DFT results

Task: estimate the PET-MAD-S 1.6 (machine-learned potential) result for ordered Ta0.5Nb0.5ZrSi2 (space group Pmmm) (remark: without LO-TO splitting).
Answer: highest phonon wavenumber at q = 0 (without LO–TO splitting) 365 1/cm

Q: What does PET-OMat-S (machine-learned potential) give for ordered PdGe0.25Si0.75 (space group R3) (remark: without LO-TO splitting)?
A: The highest phonon wavenumber at q = 0 (without LO–TO splitting) is 256 1/cm.